Computed values

Zr6CsC4Sb3 (space group R-3m)
functional: r2SCAN
remark: the magnetic order is undecided
magnetization M: 0.07 Bohr magnetons per atom